Calculations on the B_i defect in orthorhombic TiSi2 (Cmcm) (P_B2H6 = P_H2 = 1 bar, solid solution only, compounds not considered) with r2SCAN+rVV10 on rescaled r2SCAN geometries (remark: not checked against measurements) yield a common logarithm of the equilibrium B-to-host atom ratio in solid solution at 100 °C of -25.1, a common logarithm of the equilibrium B-to-host atom ratio in solid solution at 400 °C of -11.9 and a common logarithm of the equilibrium B-to-host atom ratio in solid solution at 800 °C of -5.7.